Simulation summary

PBEsol predicts that Co4Pt (I4/m) has a DOS near E$_{F}$ (about ±0.2 eV) of 1.090 states/eV per atom, a spin polarization around the Fermi energy of -68.47 %, a Voigt–Reuss–Hill shear modulus of 105.0 GPa, a VRH-averaged elastic modulus E of 275.6 GPa, an elastic stiffness constant C$_{11}$ of 354.6 GPa and an elastic stiffness constant C$_{12}$ of 175.8 GPa.
vdW-DF2 gives the γ′-trinickel aluminide(3 1 1) surface (thickness t = 4.2 Å) a magnetic moment of 0.13 μB per atom.
BEEF-vdW predicts that the point defect B$_{\mathrm{i}}^{0}$ in ordered W$_{0.75}$Mo$_{0.25}$Ru$_{3}$ (Pmm2, no. 25) (vs. pure elements, 32 atoms/cell) (remark: doubtful: it includes the strain energy of another functional's geometry) has a formation energy of 0.39 eV.
r2SCAN+rVV10 gives the Li$_{2}$AgAsS$_{4}$(1 0 0) surface (I-42m, no. 121) (thickness t = 5.5 Å) a calculated smallest valence-to-conduction band gap at the same k-point of 2.354 eV.